First-principles data

Q: What does GGA-PBEsol give for RbTlAu$_2$I$_4$ in I222?
A: The heat of formation is -0.7 eV/atom.

Q: What does LDA give for Ba$_6$Zn$_3$InGe$_4$ in C2 (remark: doubtful: it includes the strain energy of another functional's geometry)?
A: The heat of formation is -0.5 eV/atom.